Computed values

crystal	space group	system	theory	remark	result
Mo4S3Te5	Cm	neutral Te interstitial, 24-atom cell, from the pure elements	DFT (LDA)	doubtful: it includes the strain energy of another functional's geometry	formation energy 2.20 eV
GePt$_{3}$Si	Cmcm, no. 63	Sn$_\text{Ge}$ defect, on 1 of 6 sublattice sites	DFT-PBE	-	substitution energy 0.18 eV